DFT results

crystal	symmetry	system	method	strain energy per atom [meV per atom]	average in-plane stress (tensile positive) [GPa]
BiGeSbTe₄	No. 3	+2.4% biaxial strain in the (001) plane, other dimensions held	DFT (LDA)	9.837	1.925